Formula, Space group, System, Method, Result
Ruddlesden–Popper Sn2Sr3O7, "Cmc2_1, #36", interstitial H atom (H_i), the study of a defect in HSE06 (on r²SCAN's structures), EC − ED of interstitial hydrogen (HSE06) 0.32 eV; HSE06 defect acceptor level above the VBM 3.79 eV; deepest defect transition level measured from the nearer of the VBM and CBM (HSE06) 0.32 eV
GaLi3O3, "R-3, #148", interstitial H atom (H_i), the study of a defect in HSE06 (on r²SCAN+rVV10's structures), EC − ED of interstitial hydrogen (HSE06) 1.18 eV; HSE06 defect acceptor level above the VBM 4.63 eV; deepest defect transition level measured from the nearer of the VBM and CBM (HSE06) 1.18 eV
alpha-MoO3, -, interstitial H atom (H_i), the study of a defect in HSE06 (with r²SCAN+rVV10's lattice and size correction), EC − ED of interstitial hydrogen (HSE06) 1.06 eV; HSE06 defect acceptor level above the VBM 3.29 eV; deepest defect transition level measured from the nearer of the VBM and CBM (HSE06) 1.06 eV; H⁺ interstitial formation energy at the valence band edge with respect to gas-phase H2 (HSE06 hybrid functional) -2.25 eV
WBe3N4, "I-42m, #121", interstitial H atom (H_i), the study of a defect in HSE06 (with r²SCAN+rVV10's lattice and size correction), EC − ED of interstitial hydrogen (HSE06) 0.85 eV; HSE06 defect acceptor level above the VBM 3.57 eV; deepest defect transition level measured from the nearer of the VBM and CBM (HSE06) 0.85 eV; H⁺ interstitial formation energy at the valence band edge with respect to gas-phase H2 (HSE06 hybrid functional) -0.93 eV